Simulation summary

According to DFT-PBEsol, a Sb_Se center in a sheet of NbWS3Se (site fraction 1/6) (remark: doubtful) has a work function φ of 5.81 eV.

According to HISS, the (101) face of PdAgSn4 in P4/mmm, No. 123 (film 15.1 angstroms in thickness) has a work function φ of 4.33 eV.

According to DFT (r2SCAN), the (100) face of SrZnBiSb in I4/mmm, No. 139 (film 11.2 angstroms in thickness) has a work function φ of 3.97 eV.

At the DFT-PBEsol level, the (10-10) surface of GdCuIn in P-62m (6.4 Å film) shows a work function φ of 3.10 eV.

According to r²SCAN+SOC, the (100) face of ZrPS in P4/nmm, No. 129 (film 5.3 angstroms in thickness) has a work function φ of 4.04 eV.

At the hybrid DFT (HSE06) level, a (110)-oriented slab of Pd3In2Sb (film thickness ~12 Å, plane indexed on the ordered lattice, Ga replacing the outermost In atoms) shows a work function φ of 4.49 eV.

At the vdW-DF level, the (100) face of CaRuAsF in P4/nmm, No. 129 (film 6.0 angstroms in thickness) shows a work function φ of 3.51 eV.

At the DFT-PBEsol level, a (110)-oriented slab of AgIn5 (approximately 9 Å thick, with Ga on the outermost In sites) shows a work function φ of 4.32 eV.

According to r²SCAN+D3(BJ)-ATM, the (100) face of VW in Cmmm, No. 65 (film 7.7 angstroms in thickness) (remark: doubtful) has a work function φ of 3.64 eV.

According to DFT-PBEsol, the (10-11) face of MgRh2Bi4 in R-3m, No. 166 (film 7.7 angstroms in thickness) has a work function φ of 4.18 eV.

According to DFT-PBEsol, the (110) face of Fe3Co2 in P4/mmm, No. 123 (film 7.9 angstroms in thickness) has a work function φ of 4.97 eV.

At the DFT-PBEsol level, the (10-11) surface of TiCo6Si6 in P6/mmm (3.6 Å film) shows a work function φ of 4.80 eV.